DFT results

hafnium molybdenum carbide Hf2MoC3 in P-3m1 | PBEsol | bulk modulus 285 GPa
HfTi3C2As2 in P3m1 | PBEsol | bulk modulus 180 GPa
Ba2Ge3Si in P-6m2 | PET-OMAD-S (machine-learned potential) | bulk modulus 42 GPa
In5As3Sb2 in Imm2 | PET-MAD-S 1.6 (machine-learned potential) | bulk modulus 50 GPa